BaSr2Ti3O9 in Cmmm by r2SCAN meta-GGA => volume 12.2 Å³ per atom
cubic Ba2AgSb (barium silver antimonide) in Fm-3m, cubic, biaxially strained by +1% in the (110) plane by GGA-PBE => density 5.678 g/cm³, mean distance to the nearest neighbour 3.610 Å, shortest distance from Sb to its first shell of neighbours 3.615 Å, longest distance from Sb to its first shell of neighbours 3.649 Å, strain normal to the (110) plane -0.668 %
tetragonal Ba3Zr2Te7 (barium zirconium telluride) in I4/mmm, tetragonal by r2SCAN meta-GGA (remark: doubtful: it includes the strain energy of another functional's geometry) => formation energy -1.46 eV per atom
trigonal S5SeZn6 in P3m1, trigonal, biaxially strained by -1% in the (0001) plane by GGA-PBEsol => strain normal to the (0001) plane 0.688 %
MoReS4 (molybdenum rhenium sulfide), sheet by DFT-LDA => work function 4.69 eV
orthorhombic Ca5Ga2As6 (calcium gallium arsenide) in Pbam, orthorhombic, biaxially strained by +2.4% in the (100) plane by PBE0 => calculated smallest direct gap 1.458 eV
orthorhombic La3N3O4Si2 in Immm, orthorhombic, biaxially strained by +2.25% in the (001) plane by GGA-PBE => energy relative to the unstrained cell 10.95 meV/atom, mean in-plane stress, positive in tension 5.979 GPa
tetragonal Pb2ZrHfO6 (lead zirconium hafnium oxide) in I4mm, tetragonal, in the Pb2ZrTiO6 lattice by WC => calculated smallest direct gap 2.545 eV
ZrHfO4 in I-4m2, -1.5% biaxial strain in the (001) plane by GGA-PBEsol => lattice constant a 3.927 Å, lattice constant c 10.78 Å, density 6.669 g/cm³, mean distance to the nearest neighbour 2.038 Å, shortest distance from Hf to its first shell of neighbours 2.033 Å, longest distance from Hf to its first shell of neighbours 2.127 Å
δ-hafnium(II) hydride by GGA-PBEsol (remark: doubtful: the cell is unstable against strain in DFT) => elastic constant C11 95.60 GPa, elastic constant C12 190.6 GPa, elastic constant C44 -47.20 GPa
orthorhombic WMo2 intermetallic in Fmmm, orthorhombic, uniaxial strain ε = -1% along [001] by PET-OMat-S (machine-learned potential) => energy relative to the unstrained cell 1.516 meV/atom, uniaxial stress, positive in tension -3.066 GPa
orthorhombic HfTi7Si8 (hafnium titanium silicide) in Pmmm, orthorhombic by DFT-LDA => volume 14.2 Å³ per atom